formula & case & method & remark & G$_{rel}$ of the reactant complex (RC) at 25 °C, with the infinitely separated reactants set to zero [kJ mol⁻¹] & Gibbs free energy of activation for Sn–O bond cleavage at 25 °C relative to the separated reactants [kJ mol⁻¹] & Gibbs energy ΔG of the post-reactive complex relative to the reactants at infinite separation (25 °C) [kJ mol⁻¹] \\
\hline
aqueous reaction of water with the SnO$_{2}$ model cluster Sn(OH)F$_{2}$-OSn(OH)$_{3}$ that breaks the Sn–O bond & extra explicit H2O: 3, medium: pure water, reaction: hydrolysis & r2SCAN-D4/SMD//B3LYP-D4 & this method missed its lab check; includes the metal's uptake of water; the metal may hold too few waters; forms with a further bridge, which can be much lower, were left out & -156.7 & -103.4 & -126.1 \\